First-principles data

We ran r2SCAN meta-GGA on GaP2SrZn [R-3m] and found that its DOS effective mass of electrons mde is 1.636 mₑ, its smallest principal value of the conduction-band effective mass tensor is 0.257 mₑ, its effective electron mass mn* in the direction of largest mass is 2.805 mₑ, its CB to CB+1 separation ΔE at the CBM k-point is 0.23 eV, its valence-band DOS effective mass is 0.354 mₑ and its hole effective mass in the lightest direction is 0.121 mₑ.
When BaMn2O6Sm [Imm2] is calculated with r2SCAN meta-GGA (remark: 4f moments left out), the maximum on-site magnetic moment is 3.01 μ_B, the net magnetization is 0.70 T and the unsigned degree of spin polarisation at EF is 100 %.